First-principles data

an O vacancy with added 2 F near the interface of amorphous Al2O3 on amorphous SiO2, 1.7 Å into the amorphous SiO2 from interface 1 by HSE06 (remark: one site in one model; includes a wider rearrangement of the stack; its depth differs with its charge; not checked against measurements) -> binding energy (positive if bound) relative to 2 separate atoms of interstitial F 4.7 Å into the amorphous SiO<sub>2</sub>, Fermi level at the VBM of amorphous Al<sub>2</sub>O<sub>3</sub> 7.62 eV